wurtzite gallium(III) nitride, Mn incorporated on the Ga sublattice, charge +1, spin 3/2, about Cs symmetry, nucleus: Ga with 4 N at 1.93 to 2.00 Å, 3.2 Å from the atom with the most spin, mean of 2 alike; PBEsol on HSE06 geometries (remark: the isotropic part lacks core polarization); A_iso(⁶⁹Ga): 25.3 MHz; Ga-69 dipolar hyperfine constant A_dip (A∥ = A_iso + 2A_dip): 2.03 MHz
CoCl2(ads) on (Al,Co)-terminated CoAl(110) with H preadsorbed at 6.6 nm⁻², surface cell area 0.91 nm²; rev-vdW-DF2 (remark: this method missed its lab check on clean surfaces); chemisorption or physisorption energy (negative if bound): -2.74 eV
second saddle point along the reaction path for Ga–P bond rupture by H3PO4 in water-solvated Ga(OH)2(H2O)-PH2 (cluster model for GaP), 1 further explicit water, etchant at 1 mol/L, a path on which the metal first binds the new group; at this point: 2 H transfers; ωB97M-V/SMD//B3LYP-D4; WBI(Ga–P_leaving): 0.78; intrinsic atomic orbital partial charge on the central gallium atom: 1.17 e; partial charge on the leaving phosphorus from intrinsic atomic orbital analysis: 0.00 e
orthorhombic rhodium monosilicide (RhSi) (space group No. 62), Ni diffusing by the vacancy mechanism, substitutional on the Rh site, paired with a Rh vacancy, b < a < c setting; optB86b-vdW on r2SCAN geometries (remark: not checked against measurements); binding energy of the solute–vacancy pair (positive values mean binding): 0.16 eV
H-passivated Ge(100)-(2×1), one H per dimer atom, with 12.5 O per nm² adsorbed, reaction H2O(g) → O(surface) + H2(g), 1.28 nm² surface cell; HSE06//r2SCAN+rVV10 (remark: r2SCAN+rVV10 missed its lab check on metals; a rebuilt layer, which a real surface needn't reach); coverage-averaged reaction energy, 0 → this coverage: 0.00 eV
N on Si's site near the interface of pseudomorphic Si0.75Ge0.25 on Si(001), depth 0.3 Å in Si (interface 1), site coordinated by 4 Si; DFT-HSE06 (remark: one site in one model; this method missed its lab check); 0/-1 CTL with respect to the VBM of Si: 0.88 eV; EC − Et (0/-1, Si): 0.25 eV
Mg migration along the Σ9 (221)[1-10] symmetrical tilt grain boundary in fcc Cu; DFT-r2SCAN (remark: this method missed its lab check; may depend on the cell's width); activation energy in the easiest direction minus the bulk value: -0.93 eV; difference between grain-boundary and bulk activation energies plus segregation energy (lowest-barrier direction): -1.25 eV
amorphous In-Zn-O with In:Zn = 2:1, O atom (bonded to 3 In and 1 Zn; 2.79 Å from the defect) at an O vacancy holding two H (charge 0; as two H on metals; the missing O was bonded to 4 In; nearest metals In at 1.9 Å, In at 2.1 Å, In at 2.4 Å, In at 2.6 Å and In at 3.4 Å); HSE06 on r2SCAN geometries (remark: such values missed their lab check; a learned potential made the glass); C_Q(¹⁷O): -2.55 MHz